Calculated properties

Ba2Ni2Si (R-3m) | r²SCAN+rVV10 | ΔHf -0.35 eV atom⁻¹
Ba2AuInO4 (P4/mmm) | r²SCAN | elastic shear modulus 21.7 GPa | Young modulus 60.5 GPa | Poisson coefficient 0.39 | crystal density 7.32 g/cm3 | bulk modulus 94.3 GPa | universal anisotropy index A^U 19